Within PBEsol on HSE06 geometries, a Sc interstitial in c-elemental silicon (charge 0, spin 3/2, about Td symmetry, nucleus: Si with 4 Si at 2.34 to 2.45 Å and 1 Sc at 2.79 Å, 2.79 Å from the atom with the most spin, mean of 6 alike) (remark: the ground state is unsure; sensitive to the k-mesh) is found to have a Voronoi atomic spin population ρ of 0.103 electrons.
A Zn atom (bonded to 4 O; 3.21 Å from the defect) at an O vacancy (charge +2; the missing O was bonded to 3 In and 1 Ga; nearest metals Ga at 2.2 Å, In at 2.3 Å, In at 2.4 Å, In at 2.5 Å and Zn at 3.2 Å) in non-crystalline In–Ga–Zn oxide with [In]:[Ga]:[Zn] = 3:1:2 was studied in r2SCAN (remark: such values missed their lab check; a learned potential made the glass), where its ⁶⁷Zn C_Q equals 19.7 MHz and its asymmetry parameter η of the electric field gradient tensor equals 0.63.
Within r2SCAN+rVV10, the reaction Ru(chd)(CO)3 → Ru(chd)(CO)2* + CO (Ru(chd)(CO)3 = tricarbonyl(1,3-cyclohexadiene)ruthenium) at a full inhibitor layer of acetic acid (bound by AcOH + OH* → C2H3O2* + H2O; 3.4 per nm²) on a-SiO<sub>2</sub> slab with 4.1 surface OH per nm² (1.45 nm² supercell) (remark: one patch of a glass that a learned potential made; the slab has a lower form) is found to have a q<sub>B</sub>(reacting O, TS) from Bader charge analysis of -1.67 e, a q<sub>B</sub>(reacting Ru, TS) from Bader charge analysis of 0.76 e and a q<sub>B</sub>(reacting C, TS) from Bader charge analysis of 1.21 e.
Within PBEsol, a S substitutional in metallic silver (space group Fm-3m, No. 225) (remark: not checked against measurements) is found to have a formation energy above that of the most favorable S site of 0.00 eV.